1. HfPd14Al (P4/mmm), neutral Pd vacancy (site 3 of 5), 32-atom cell: rMGGAC density of states within about 0.4 eV of the Fermi energy 0.903 states/eV per atom
2. Ti3NbC2N2 (Pm), neutral Ti vacancy (site 2 of 4), 32-atom cell, from the pure elements: BLYP (remark: doubtful: it includes the strain energy of another functional's geometry) defect formation energy 3.6 eV